{"compound": "V3NbC2P2", "space_group": "P3m1, no. 156", "method": "DFT-r2SCAN", "450 nm reflectance [%]": 48, "550 nm reflectance [%]": 51, "633 nm reflectance [%]": 52, "650 nm reflectance [%]": 53}